Calculated properties

When Fe3Ge (Pm-3m) (-1% uniaxial strain along [001]) is calculated with r²SCAN (remark: doubtful), the energy relative to the unstrained cell is 0.168 meV/atom and the uniaxial stress, positive in tension is -1.126 GPa.

When Hf4ZrTiS2Se10 (P1, no. 1) (+1% isotropic strain within the (001) plane) is calculated with rev-vdW-DF2, the energy relative to the unstrained cell is 1.112 meV/atom and the mean in-plane stress, positive in tension is 0.805 GPa.

When CoNi2Cu3Al6 (Pm, no. 6) (+3% isotropic strain within the (001) plane) is calculated with PET-OMat-S (machine-learned potential), the energy relative to the unstrained cell is 12.44 meV/atom and the mean in-plane stress, positive in tension is 5.308 GPa.

When HgMg2S2Te (P3m1) (+0.5% uniaxial strain along [0001]) is calculated with r²SCAN, the energy relative to the unstrained cell is 0.141 meV/atom and the uniaxial stress, positive in tension is 0.316 GPa.

When TiPdNiAl (P-6m2, no. 187) (-1% isotropic strain within the (10-10) plane) is calculated with PET-OMat-S (machine-learned potential), the energy relative to the unstrained cell is 2.338 meV/atom and the mean in-plane stress, positive in tension is -2.523 GPa.

When Nb7Co6 μ phase (+1.5% [11-20] uniaxial strain) is calculated with PET-OMat-S (machine-learned potential), the energy relative to the unstrained cell is 2.213 meV/atom and the uniaxial stress, positive in tension is 3.256 GPa.

We ran PET-MAD-S 1.6 (machine-learned potential) on Hf10Ga6N (P-31m) (+0.75% shear strain between [11-20] and [1-100]) and found that its energy relative to the unstrained cell is 0.243 meV/atom and its shear stress is 0.609 GPa.

When CoNi3Se4 (P-43m, no. 215) (-1.5% biaxial strain parallel to (110), zero out-of-plane strain) is calculated with MACE-MPA-0 (machine-learned potential), the energy relative to the unstrained cell is 2.589 meV/atom and the mean in-plane stress, positive in tension is -1.562 GPa.

When ordered KZr0.5Ti0.5O3 (Cm, no. 8) (-0.8% [100] uniaxial strain) is calculated with GGA-PBEsol, the energy relative to the unstrained cell is 0.265 meV/atom and the uniaxial stress, positive in tension is -0.804 GPa.

We ran GGA-PBEsol on BaSr2Ti3O9 (P-3m1, no. 164) (+2.4% [11-20] uniaxial strain) and found that its energy relative to the unstrained cell is 5.858 meV/atom and its uniaxial stress, positive in tension is 6.647 GPa.

We ran SevenNet-l3i5 (machine-learned potential) on Cu2Al5 (R-3m, no. 166) (-1.6% isotropic strain within the (0001) plane) and found that its energy relative to the unstrained cell is 3.341 meV/atom and its mean in-plane stress, positive in tension is -2.430 GPa.

We ran MACE-MPA-0+D3(BJ) (machine-learned potential) on YP5 (P21/m, no. 11) (+3% [100] uniaxial strain) and found that its energy relative to the unstrained cell is 2.346 meV/atom and its uniaxial stress, positive in tension is 1.362 GPa.

When Zr2Ni12Si7 (P-3, no. 147) (-3.6% biaxial strain parallel to (11-20), zero out-of-plane strain) is calculated with PET-OMAD-S (machine-learned potential), the energy relative to the unstrained cell is 43.76 meV/atom and the mean in-plane stress, positive in tension is -17.57 GPa.

We ran GGA-PBEsol on Ti2N2S (Cmc21, no. 36) (+1% [001] uniaxial strain) and found that its energy relative to the unstrained cell is 0.398 meV/atom and its uniaxial stress, positive in tension is 0.732 GPa.

When MgAl2GeO6 (P-3m1, no. 164) (-2.4% isotropic strain within the (0001) plane) is calculated with PET-OMAD-S+D3(BJ) (machine-learned potential), the energy relative to the unstrained cell is 16.50 meV/atom and the mean in-plane stress, positive in tension is -10.96 GPa.

When SiCl3 (R-3, no. 148) (-1.6% isotropic strain within the (0001) plane) is calculated with r2SCAN+D3(BJ), the energy relative to the unstrained cell is 1.663 meV/atom and the mean in-plane stress, positive in tension is -0.414 GPa.